Simulation summary

Calculations on the etch step *NH2 + *NH → *N + NH3(g) (NH3 forming from NH2 and a neighbouring NH; once the site has reacted with 3 HCl) on clean (100) surface of TiN (1.16 nm² cell) with rev-vdW-DF2//r2SCAN+rVV10 (remark: not checked against measurements; a higher saddle may lie on the way; its electronic state is in doubt; the initial surface may have a lower form; the saddle covers only a later part of the step) yield an activation energy from the initial state of 0.19 eV and an overall activation barrier including product desorption (maximum energy increase from any state to a subsequent one) of 1.24 eV.